DFT results

Calculations on diffusion of Cl along the fcc Rh Σ5 (310)[001] symmetric tilt GB with r²SCAN (remark: this method missed its lab check) yield a migration energy of the substitutional chlorine–rhodium vacancy complex along [001] of 1.48 eV, a migration energy of the substitutional chlorine–rhodium vacancy complex along [13̄0] of 1.45 eV and a Cl interstitial/interstitialcy migration energy, [13̄0] direction of 1.05 eV.